Compound  Case  Functional  Remark  Result
amorphous SiO2 with 4.1 OH per nm²  Cl atom (in Cl2Hf; bonded to Hf; one of 2 alike) of the adsorbed product of the step O-H* + O-HfCl3* → (O)2HfCl2* + HCl (earlier: HfCl4 binds at O-H and loses Cl as HCl), coverage 0.69 per nm²  PBEsol ΔSCF on r2SCAN+rVV10 geometries  not checked against measurements; one small patch, and a learned potential made the glass; the surface is metastable, as it has a lower form; the product may have lower forms  Cl 2p3/2 binding energy minus that of Cl bonded to Hf in gaseous HfCl4 -0.80 eV
N on O's site in amorphous InGaZnO4  at an O site originally bonded to In at 2.06 Å, Zn at 2.16 Å, In at 2.21 Å, In at 2.24 Å  DD-PBE0  a learned potential made the glass; not checked against measurements, and a related check on crystals missed; a single hole may be bound too weakly; one site in one model  donor ionization energy (1+/0) 2.02 eV; (1+/0) CTL above the VBM 1.49 eV